Computed values

- VBiS<sub>4</sub> [P-6m2, no. 187], uniaxial [11-20] strain of +2.4%: PBE+D3(BJ) density of states within about 0.2 eV of the Fermi level 0.753 states/eV per atom, spin polarisation near the Fermi level -16.58 %, largest spin moment on one atom 0.852 μB, energy relative to the unstrained cell 3.112 meV/atom, uniaxial stress, positive in tension 1.628 GPa